First-principles data

- TaAu5, (10-10) thin film, t_film ≈ 13 Å, surface ∥ parent {11-20}_hex, Hg replacing the outermost Au: r2SCAN work function Φ 4.36 eV